Relaxed structures from a DFT study of Au on Ge's site in Ge (Fd-3m); at the measured lattice

They can include metastable forms, forms that only their symmetry keeps from distorting, and reference structures, such as a clean host or a free molecule. Many lattices were held, and may come from another functional. Learned potentials proposed many of the starting structures, and made any amorphous part.

A supercell with the defect (1 Au and 215 Ge atoms, charge -2, net moment 1 μB), relaxed in HSE06:
216
Lattice="-16.9712 0.0001 0 -0.0001 16.9732 0 0 0 -16.9735" pbc="T T T"
Ge -16.274 0.72 -16.27
Ge -10.609 0.703 -16.265
Ge -4.952 0.706 -16.268
Ge -13.432 3.544 -16.265
Ge -7.779 3.543 -16.263
Ge -2.11 3.527 -16.27
Ge -4.906 6.32 -16.265
Ge -16.256 6.368 -16.265
Ge -10.601 6.394 -16.253
Ge -13.408 9.201 -16.254
Ge -2.125 9.192 -16.265
Ge -16.258 12.022 -16.263
Ge -4.958 12.02 -16.271
Ge -7.783 14.842 -16.272
Ge -13.481 14.895 -16.266
Ge -2.122 14.851 -16.269
Ge -7.713 9.205 -16.19
Ge -10.602 12.084 -16.197
Ge -12.017 2.128 -14.851
Ge -6.365 2.123 -14.852
Ge -9.191 4.961 -14.852
Ge -6.313 7.734 -14.882
Ge -0.701 7.783 -14.851
Ge -14.84 10.61 -14.851
Au -9.227 10.579 -14.898
Ge -3.544 10.607 -14.853
Ge -0.706 13.437 -14.852
Ge -12.068 13.487 -14.888
Ge -9.194 16.258 -14.854
Ge -3.53 16.272 -14.852
Ge -0.709 2.121 -14.848
Ge -14.858 4.942 -14.847
Ge -3.509 4.926 -14.848
Ge -12.025 7.777 -14.805
Ge -6.359 13.442 -14.849
Ge -14.874 16.294 -14.849
Ge -7.789 12.002 -13.511
Ge -13.437 0.714 -13.433
Ge -7.784 0.702 -13.438
Ge -2.119 0.709 -13.438
Ge -16.269 3.53 -13.436
Ge -10.606 3.544 -13.435
Ge -4.951 3.534 -13.432
Ge -13.45 6.351 -13.44
Ge -7.778 6.38 -13.437
Ge -2.115 6.362 -13.434
Ge -16.256 9.195 -13.435
Ge -10.597 9.203 -13.446
Ge -4.953 9.182 -13.438
Ge -13.42 12.024 -13.437
Ge -2.126 12.017 -13.439
Ge -10.618 14.844 -13.441
Ge -16.265 14.851 -13.432
Ge -4.944 14.857 -13.446
Ge -6.383 10.62 -12.054
Ge -9.179 13.412 -12.06
Ge -14.849 2.126 -12.017
Ge -9.191 2.127 -12.023
Ge -3.539 2.116 -12.022
Ge -0.702 4.949 -12.017
Ge -12.023 4.956 -12.017
Ge -6.37 4.955 -12.026
Ge -14.844 7.778 -12.017
Ge -9.238 7.772 -12.028
Ge -3.529 7.784 -12.023
Ge -12.029 10.563 -12.029
Ge -0.701 10.61 -12.023
Ge -14.846 13.432 -12.026
Ge -3.543 13.435 -12.027
Ge -12.014 16.269 -12.025
Ge -6.366 16.259 -12.027
Ge -0.713 16.262 -12.022
Ge -16.265 0.702 -10.609
Ge -10.609 0.712 -10.604
Ge -4.955 0.701 -10.609
Ge -13.433 3.538 -10.604
Ge -7.777 3.536 -10.601
Ge -2.127 3.534 -10.608
Ge -10.597 6.349 -10.593
Ge -16.262 6.367 -10.603
Ge -4.954 6.368 -10.612
Ge -13.452 9.203 -10.594
Ge -7.791 9.187 -10.634
Ge -2.116 9.192 -10.604
Ge -16.263 12.024 -10.602
Ge -10.613 12.009 -10.636
Ge -4.954 12.012 -10.613
Ge -13.432 14.847 -10.613
Ge -7.79 14.843 -10.617
Ge -2.128 14.846 -10.609
Ge -12.022 2.127 -9.187
Ge -6.366 2.115 -9.194
Ge -0.707 2.122 -9.196
Ge -9.194 4.941 -9.182
Ge -14.845 4.955 -9.192
Ge -3.54 4.953 -9.197
Ge -12.021 7.779 -9.202
Ge -6.371 7.786 -9.203
Ge -0.702 7.779 -9.187
Ge -14.859 10.607 -9.183
Ge -9.192 10.61 -9.208
Ge -3.535 10.606 -9.194
Ge -12.014 13.43 -9.205
Ge -6.368 13.433 -9.202
Ge -0.714 13.435 -9.195
Ge -14.847 16.262 -9.198
Ge -9.194 16.264 -9.198
Ge -3.541 16.261 -9.197
Ge -13.437 0.704 -7.778
Ge -7.781 0.7 -7.777
Ge -2.125 0.703 -7.782
Ge -16.262 3.538 -7.779
Ge -10.606 3.535 -7.77
Ge -4.953 3.533 -7.781
Ge -13.43 6.37 -7.777
Ge -7.781 6.368 -7.782
Ge -2.125 6.363 -7.778
Ge -16.266 9.195 -7.77
Ge -10.606 9.195 -7.788
Ge -4.957 9.191 -7.781
Ge -13.431 12.02 -7.783
Ge -7.783 12.018 -7.783
Ge -2.127 12.02 -7.775
Ge -16.266 14.849 -7.782
Ge -10.609 14.845 -7.782
Ge -4.955 14.847 -7.782
Ge -14.846 2.126 -6.363
Ge -9.197 2.12 -6.368
Ge -3.537 2.12 -6.366
Ge -12.019 4.957 -6.361
Ge -6.363 4.956 -6.37
Ge -0.703 4.955 -6.363
Ge -14.843 7.781 -6.361
Ge -9.19 7.787 -6.365
Ge -3.537 7.781 -6.366
Ge -12.014 10.611 -6.365
Ge -6.369 10.608 -6.363
Ge -0.709 10.604 -6.368
Ge -14.844 13.438 -6.371
Ge -9.193 13.433 -6.363
Ge -3.544 13.435 -6.366
Ge -12.019 16.265 -6.367
Ge -6.367 16.258 -6.366
Ge -0.708 16.265 -6.366
Ge -10.607 0.714 -4.956
Ge -4.953 0.701 -4.953
Ge -7.777 3.532 -4.958
Ge -2.115 9.194 -4.956
Ge -16.268 12.024 -4.958
Ge -13.435 14.85 -4.95
Ge -2.129 14.85 -4.953
Ge -16.264 0.708 -4.949
Ge -13.433 3.543 -4.947
Ge -2.121 3.536 -4.949
Ge -16.258 6.368 -4.947
Ge -10.604 6.371 -4.942
Ge -4.953 6.366 -4.949
Ge -13.429 9.197 -4.942
Ge -7.78 9.195 -4.941
Ge -10.607 12.022 -4.941
Ge -4.955 12.021 -4.944
Ge -7.78 14.847 -4.943
Ge -12.018 2.13 -3.537
Ge -6.364 2.119 -3.543
Ge -0.704 2.125 -3.533
Ge -14.844 4.956 -3.534
Ge -9.184 4.95 -3.538
Ge -3.533 4.955 -3.536
Ge -12.001 7.8 -3.51
Ge -6.359 7.779 -3.53
Ge -0.7 7.783 -3.537
Ge -14.852 10.616 -3.54
Ge -9.192 10.609 -3.521
Ge -3.524 10.606 -3.548
Ge -12.023 13.443 -3.53
Ge -6.378 13.424 -3.518
Ge -0.71 13.438 -3.544
Ge -14.846 16.27 -3.537
Ge -9.196 16.279 -3.549
Ge -3.542 16.261 -3.536
Ge -13.434 0.716 -2.122
Ge -7.78 0.707 -2.125
Ge -2.127 0.704 -2.124
Ge -16.259 3.542 -2.12
Ge -10.606 3.543 -2.117
Ge -4.951 3.531 -2.127
Ge -13.429 6.372 -2.115
Ge -7.783 6.366 -2.115
Ge -2.113 6.366 -2.122
Ge -16.257 9.195 -2.118
Ge -10.591 9.213 -2.066
Ge -4.932 9.2 -2.137
Ge -13.437 12.017 -2.116
Ge -7.788 12.014 -2.08
Ge -2.121 12.022 -2.125
Ge -4.955 14.846 -2.117
Ge -16.27 14.852 -2.127
Ge -10.602 14.871 -2.138
Ge -14.846 2.129 -0.707
Ge -9.19 2.125 -0.706
Ge -3.534 2.122 -0.71
Ge -6.357 4.949 -0.711
Ge -12.008 4.967 -0.698
Ge -0.701 4.955 -0.707
Ge -14.834 7.793 -0.698
Ge -9.136 7.81 -0.663
Ge -3.533 7.775 -0.713
Ge -6.351 10.567 -0.703
Ge -0.703 10.611 -0.706
Ge -11.997 10.667 -0.667
Ge -14.852 13.444 -0.712
Ge -9.238 13.45 -0.704
Ge -3.535 13.43 -0.703
Ge -12.025 16.269 -0.713
Ge -6.371 16.265 -0.704
Ge -0.708 16.27 -0.711
